crystal; symmetry; method; remark; formation energy per atom [eV per atom]
Cd6Se3Te2S; P31m, trigonal; WC; doubtful: it includes the strain energy of another functional's geometry; -0.49
Ba4TeSeH4; Cmmm, orthorhombic; SevenNet-0 (machine-learned potential); -; -1.10
HfZrB4; P6/mmm, hexagonal; DFT-HSE06; doubtful: it includes the strain energy of another functional's geometry; -1.12
Ce2Ru2Zn; Immm, orthorhombic; vdW-DF-cx; doubtful: it includes the strain energy of another functional's geometry; -0.29